Simulation summary

transition state of the gas-phase abstraction Ni(tmeda)Cl2 + F → Ni(CH3N(CH2)CH2CH2N(CH3)CH3)Cl2 + HF, doublet path; tmeda: tetramethylethylenediamine; ωB97X-D3(BJ) (remark: spin-contaminated); d(C–H) of the breaking bond 1.16 Å; MBO of the breaking C–H bond 0.77; distance between the F and H atoms of the bond being made 1.59 Å; Mayer bond order (MBO) of the F–H bond being formed 0.15
monoclinic gallium oxide, substitutional Ni impurity at the Ga site, Ga octahedral site, q=-1, 2 unpaired spins; HSE06 (partly with r2SCAN force constants) + T-matrix (remark: not checked against measurements; the defect's scattering is probably a little low; a charged defect's resonance can depend on the cell's size; leaves out scattering by the defect's spin or reorientation); frequency of the lowest phonon-scattering resonance, sharp or broad, determined from scattering phase shifts 5.1 THz
MFM capacitor at V = 0 (film: Pca21 ZrO₂ (001), both electrodes: W (110)), 8 cation planes thick, bcc W strained to fit the film, abrupt single-domain model, polarization counted from cubic fluorite, with 1/2 O removed and 1/2 F added for each outermost cation at its top interface; LDA on r2SCAN+rVV10 geometries (remark: not checked against measurements; such voltages were far off in lab checks, mostly with the wrong sign); V_built-in (top-electrode minus bottom-electrode electron barrier, zero electric displacement) -0.25 V
amorphous gallium zinc oxide (Ga:Zn = 5:1 in atomic ratio) with interstitial fluorine, at a site where it rests at charge -1 as a fluoride ion, with F bonded to Ga at 2.09 Å, Ga at 2.10 Å, Ga at 2.23 Å, Ga at 2.30 Å, Fermi level at the conduction band minimum, against ½F2; HSE06 (relaxed in HSE06) (remark: a learned potential made the glass; not checked against measurements; one site in one model); charged-state formation energy (q = -1) -3.53 eV